When B2Ga2P3Sb [R3m] is calculated with DFT (LDA), the ΔEf is -0.09 eV/atom. When CuLa2LiSi2 [P-6m2] is calculated with MACE-MPA-0 (machine-learned potential), the ΔEf is -0.56 eV/atom. When Ca2GaNPt [P4/mmm] is calculated with r²SCAN+SOC, the ΔEf is -0.60 eV/atom. When Ga3PSb2 [P3m1] is calculated with hybrid DFT (HSE06) (remark: doubtful: it includes the strain energy of another functional's geometry), the ΔEf is -0.26 eV/atom. We ran DFT (r2SCAN) on ordered Ba0.5Sr0.5Cl2 [P4/mmm] (1/1 superlattice) and found that its ΔEf is -2.88 eV/atom. When Hf3S4Se2 [P3m1] is calculated with SOGGA11 (remark: doubtful: it includes the strain energy of another functional's geometry), the ΔEf is -1.54 eV/atom. When HfLa2O5 [Cmcm] is calculated with r²SCAN+rVV10 (remark: doubtful: it includes the strain energy of another functional's geometry), the ΔEf is -3.72 eV/atom. When CaOS3Sr3 [Amm2] is calculated with r²SCAN+D3(BJ)-ATM, the ΔEf is -2.56 eV/atom.